First-principles data

Formula	Symmetry	System	Theory	Remark	Result
ordered TiBr2.5Cl0.5	Amm2	-	HISS	doubtful: a missing or small moment may come from starting with too little spin, or none	calculated energy band gap 1.73 eV
MgCoCuZn	Pmmm	-	RPA@r2SCAN	-	ΔHf 0.02 eV atom⁻¹
IAtCl2	P-1	at 0.5 GPa	r2SCAN+D3(BJ)	-	calculated energy band gap 0.59 eV
Nb2Ni3	I4/mmm	-	PET-OMat-S (machine-learned potential)	-	ΔHf -0.14 eV atom⁻¹
cubic K2SnCl6	Fm-3m	-0.75% uniaxial strain along [110]	PET-MAD-S 1.6 (machine-learned potential)	-	energy relative to the unstrained structure 0.120 meV/atom; uniaxial stress (tension positive) -0.186 GPa
Cs6TeSO8F2	F-43m	+3% biaxial strain in the (111) plane, other dimensions held	PET-OMAD-S (machine-learned potential)	-	energy relative to the unstrained structure 6.379 meV/atom; avg. in-plane stress (+ = tension) 1.323 GPa
Sn4Ge7C5	Pm	-	PET-OMat-S (machine-learned potential)	without LO-TO splitting	ω_max(Γ) 1078 1/cm
Co4Fe	R-3m	-	EAM (force field)	without LO-TO splitting	ω_max(Γ) 295 1/cm
Cu5Zn4In	P4/mmm	-	MACE-MPA-0 (machine-learned potential)	-	lowest zone-center optical phonon frequency (negative if imaginary) 50.90 1/cm
Be2Zn2STe3	R3m	-	DFT-HSE06	-	calculated energy band gap 1.70 eV
HfMn2Ga5	I4/mmm	spins ferromagnetic	rVV10	-	magnetic moment 0.60 Bohr magnetons per atom
ordered Sr0.8Ca0.2Te	R-3m	on the lattice of Ba4CaTe5	DFT-r2SCAN	-	calculated energy band gap 2.37 eV